DFT results

At the PBEsol level, wurtzite-phase GaN in which 4.17% vacancies on the cation sublattice are compensated by 4.17% vacancies on the nitrogen sublattice (stress-free, Ga46N46 cell) (remark: not checked against measurements) shows a kt² of 0.8 %.
At the PBEsol level, wurtzite GaN doped with 8.33% Sc on the cation sites ((0001) film at +2% biaxial strain, one quasi-random Ga44Sc4N48 cell) (remark: not checked against measurements) shows a kt² of 5.0 %.
According to LDA, wz-GaN:Sr,Ge with 12.5% Sr and 12.5% Ge as percentages of all cation sites (stress-free, one quasi-random Ga36Sr6Ge6N48 cell) (remark: not checked against measurements) has a kt² of 1.9 %.
At the r2SCAN+rVV10 level, wurtzite AlN with Ga on 8.33% of the cation sites and Lu on 8.33% of the cation sites (stress-free, one quasi-random Al40Ga4Lu4N48 cell) (remark: this method missed its lab check) shows a kt² of 7.5 %.
At the r2SCAN level, Mg,O-codoped wurtzite Al0.67Sc0.33N with 8.33% of the cation sites occupied by Mg and 8.33% of the anion sites by O (stress-free, one quasi-random Al28Sc16Mg4N44O4 cell) (remark: the same calculation in r2SCAN+rVV10 missed its lab check) shows a kt² of 25.9 %.
At the LDA level, wurtzite Al0.75Sc0.25N with zirconium substituted on 6.25% of cation sites and a compensating cation-vacancy concentration of 2.08% of cation sites ((0001) film at 0% biaxial strain, one quasi-random Al32Sc12Zr3N48 cell) (remark: the same calculation in r2SCAN+rVV10 missed its lab check) shows a kt² of 24.2 %.
According to LDA, wurtzite AlN doped with 8.33% Sc on the cation sites ((0001) film at +1% biaxial strain, one quasi-random Al44Sc4N48 cell) (remark: the same calculation in r2SCAN+rVV10 missed its lab check) has a kt² of 14.7 %.
At the HSE06 level, wurtzite AlN doped with 33.3% Yb on the cation sites (stress-free, one quasi-random Al32Yb16N48 cell) (remark: the same calculation in r2SCAN+rVV10 missed its lab check) shows a kt² of 16.0 %.